## ZnHg<sub>2</sub>PbS<sub>4</sub> in R3m
PET-OMat-S (machine-learned potential) results
remark: without LO-TO splitting
highest zone-center phonon: 283 cm⁻¹

## Al<sub>3</sub>RhIr<sub>2</sub> in Cmmm
optB88-vdW results
remark: without LO-TO splitting
highest zone-center phonon: 346 cm⁻¹

## Ga<sub>3</sub>NO<sub>3</sub> in R-3m
DFT-PBEsol results
remark: without LO-TO splitting
highest zone-center phonon: 765 cm⁻¹

## fluorite-type Sn<sub>2</sub>Pt
DFT-r2SCAN results
remark: without LO-TO splitting
highest zone-center phonon: 142 cm⁻¹

## La<sub>2</sub>Ge<sub>2</sub>Te in R-3m
DFT-HSE06 results
remark: without LO-TO splitting
highest zone-center phonon: 166 cm⁻¹

## Sr3CaBr8 in I4/mmm, +1.5% uniaxial strain along [001]
DFT-PBEsol results
remark: without LO-TO splitting
highest zone-center phonon: 154 cm⁻¹

## IBr in Cmcm
optB88-vdW results
remark: doubtful: it relaxed to a cell whose proportions differ from the given one's by over 8%; without LO-TO splitting
highest zone-center phonon: 173 cm⁻¹

## RuV<sub>2</sub>Ti in F-43m, pressure: 3 GPa
DFT-r2SCAN results
remark: without LO-TO splitting
highest zone-center phonon: 291 cm⁻¹